Computed values

HfTaCN in P4/mmm by PBEsol -> in-plane ρλ product 7.516 10⁻¹⁶ Ω m², out-of-plane (c-axis) ρλ product 6.991 10⁻¹⁶ Ω m²
trigonal K₂PtF₆ (potassium hexafluoroplatinate) in P3̄m1, trigonal by PBE (remark: without LO-TO splitting) -> top zone-centre optical mode 557 cm⁻¹
monoclinic W₂As₃ in C2/m, monoclinic, uniaxially strained by +1.6% along [100] by r²SCAN+rVV10 -> density of electronic states g(E) within roughly 0.2 eV on either side of the Fermi level 0.354 states/eV per atom
monoclinic HfZrMg₄O₈ in C2/m, monoclinic by PBEsol -> average volume per atom 11.7 Å³ per atom
GeSi9 in R3m, -2% uniaxial strain along [1-100] by Tersoff (force field) -> average volume per atom 20.1 Å³ per atom
rhombohedral ZrAl₂BaO₆ in R32, rhombohedral, at 6 gigapascals by PBE -> calculated band gap 3.13 eV
hexagonal Ru₆GeSi₂ in P6̄2m, hexagonal by PBE -> theoretical density 9.713 g/cm3, nearest-neighbor distance averaged over all atoms 2.396 Å, cell length a 6.126 Å, length of lattice vector c 3.868 Å, average distance from the Ru site to its first coordination shell 2.739 Å
cubic Al₂YLaO₆ in Fm3̄m, cubic by MACE-MPA-0 (machine-learned potential) -> lowest zone-centre optic mode frequency (negative when imaginary) -224.7 cm⁻¹
rhombohedral AlInSb₂ in R3m, rhombohedral, shear strain of +2.25% between the [11̄00] and [0001] directions by PBE (remark: without LO-TO splitting) -> top zone-centre optical mode 298 cm⁻¹
monoclinic BiPbZn₂ in Pm, monoclinic by MACE-MPA-0 (machine-learned potential) (remark: doubtful) -> formation enthalpy 0.10 eV atom⁻¹
ZrNbN2 in P4/mmm, -1.5% uniaxial strain along [100] by PET-MAD-S 1.6 (machine-learned potential) -> elastic strain energy 1.606 meV atom⁻¹, stress along the uniaxial loading direction (positive for tension) -3.114 GPa
h-magnesium monoxide in P6₃/mmc, hexagonal by PBE0 -> calculated minimum direct band gap 5.733 eV [experimental value: MgO (Fm-3m): band gap = 7.7 eV (approximate)]